First-principles data

Crystal  Symmetry  Case  Theory  Density of states within about 0.2 eV of the Fermi level [states/eV per atom]  Energy relative to the unstrained cell [meV/atom]  Uniaxial stress, positive in tension [GPa]
NbMoAs4  Cm  +2.4% uniaxial strain along [010], other dimensions held  r2SCAN  0.465  5.858  4.462